DFT results

free-standing (101) slab of tetragonal (P42/nmc) Hf₀.₅Zr₀.₅O₂ with 6 cation layers, orientation referred to a 3.6 × 3.6 × 5.2 Å cell, alternate Hf and Zr planes, clean slab, 1 Zn replacing Hf and 1 O vacancy per 45 Å² lateral cell, dopants at the surface cation layer by r2SCAN on r2SCAN+rVV10 geometries (remark: not checked against measurements; the doped film is only metastable) → Zn substitution energy, wurtzite ZnO in, monoclinic HfO₂ out 0.379 eV per Zn, doping-induced change in the vacuum level difference (dopant-side surface minus opposite surface) -0.06 eV